When the neutral oxygen vacancy in BaCdOSe [#186] (32-site supercell, all Δμ = 0 relative to the elemental phases) is calculated with MACE-MPA-0 (machine-learned potential), the formation energy is 3.83 eV. We ran r²SCAN+rVV10 on Al substituting for Si in B20 NiSi [P213] (1 in 16) and found that its substitution energy is -1.06 eV. When ordered Cd0.2Mg0.8O [#82] is calculated with Hartree-Fock, the onset of strong absorption (10 per μm) is 12.30 eV, the reflectance at 589 nm is 3.243 %, the refractive index at 589 nm is 1.439, the extinction coefficient at 589 nm is 0.000, the refractive index at 193 nm is 1.483 and the extinction coefficient at 193 nm is 0.000. We ran r²SCAN+SOC on a titanium dopant on a zirconium site in Sc2ZrS3 [#194] (1 out of 6) (remark: doubtful: it includes the strain energy of another functional's geometry) and found that its substitution energy is 0.78 eV.